Computed values

When cubic strontium difluoride (Fm-3m, #225) (+1.2% biaxial strain in the (110) plane) is calculated with AM05, the calculated bandgap is 6.86 eV.
We ran HSEsol on CsNbSe3 (Pm-3m) and found that its calculated bandgap is 0.00 eV.
When IrRu5 (P-6m2, #187) (+0.8% uniaxial strain along [1-100]) is calculated with DFT-PBEsol, the calculated bandgap is 0.00 eV.
When AlGaIn2O6 (R3, #146) (-2.25% uniaxial strain along [1-100], other dimensions held) is calculated with HSE06@PBE, the calculated bandgap is 3.91 eV.
When AuAgTe (Cmcm, #63) is calculated with SCAN, the calculated bandgap is 0.00 eV.
When a 2D sheet of Al2SeS is calculated with DFT (LDA), the calculated bandgap is 1.99 eV.
We ran DFT-PBEsol on Ag4Te3 (R-3m) and found that its calculated bandgap is 0.00 eV.
When Fe3Co3Si2 (R3m) (-3% biaxial strain in the (0001) plane) is calculated with DFT-PBEsol, the calculated bandgap is 0.00 eV.
We ran HSE06@PBE on KNaGeF6 (F-43m) (-1.5% biaxial strain in the (001) plane, other dimensions held) and found that its calculated bandgap is 8.14 eV.
As measured, unstrained Li3Bi (Fm-3m) has a band gap of 0.7 eV (thermal gap). When cubic trilithium bismuthide (-1.5% uniaxial strain along [111]) is calculated with GW (G0W0@PBE), the calculated bandgap is 0.93 eV.
In the lab, unstrained WSe2 (2H, P63/mmc) shows a band gap of 1.2 eV (bulk, indirect). When 2H-WSe2 (P63/mmc) (-0.75% biaxial strain in the (0001) plane) is calculated with HSE06@PBE, the calculated bandgap is 1.28 eV.
When Ge3N4 (P31c) (-1.6% biaxial strain in the (0001) plane) is calculated with DFT-r2SCAN, the calculated bandgap is 3.11 eV.
When spinel CdY2S4 (-1.5% biaxial strain in the (001) plane) is calculated with DFT-PBEsol, the calculated bandgap is 0.94 eV.
When GeSi5N8 (R-3m, #166) (+2.4% biaxial strain in the (0001) plane) is calculated with HSE06@PBE, the calculated bandgap is 3.20 eV.
When In4P3As (Amm2, #38) is calculated with DFT (LDA), the calculated bandgap is 0.40 eV.
We ran DFT (LDA) on GaInS2 (P6_3mc, #186) and found that its calculated bandgap is 0.75 eV.